We ran r2SCAN on N3≡Ga• + NH₂ near the polar-face Si₃N₄/Al₀.₂₅Ga₀.₇₅N interface (cation-polar (0001) Al₀.₂₅Ga₀.₇₅N/Si₃N₄ interface #1, site 0.6 Å into Al₀.₂₅Ga₀.₇₅N) (remark: one site in one model; a metastable level in HSE06; the glass itself may hold the carrier; a lower structure may be missing; the passivant also bonds to other atoms; the carrier is trapped on other atoms nearby; its depth differs with its charge; the same calculation in HSE06 missed its lab check) and found that its transition level above valence band of Al0.25Ga0.75N (+1/0) is 0.39 eV.
When a vacant O site near the interface of SiO₂ on both polar faces of Al₀.₂₅Ga₀.₇₅N (within amorphous SiO₂, 2.6 Å from interface 1 (Al₀.₂₅Ga₀.₇₅N (0001), metal face, against SiO₂), 2 Si neighbours at the site) is calculated with HSE06 (remark: one site in one model; a metastable level; this method missed its lab check), the transition level above valence band of Al0.25Ga0.75N (+2/+1) is 1.84 eV, the transition level below conduction band of Al0.25Ga0.75N (+2/+1) is 1.87 eV, the transition level above valence band of amorphous SiO2 (+2/+1) is 2.85 eV, the transition level below conduction band of amorphous SiO2 (+2/+1) is 4.62 eV, the transition level above valence band of Al0.25Ga0.75N (+1/0) is 0.87 eV and the transition level below conduction band of Al0.25Ga0.75N (+1/0) is 2.85 eV.